Computed values

Within DFT-r2SCAN, substitutional Se on the Sb site (Se_Sb) in CdRaSbF (P4/nmm, tetragonal) (1 out of 8) (remark: doubtful) is found to have a ΔE_sub of -0.67 eV.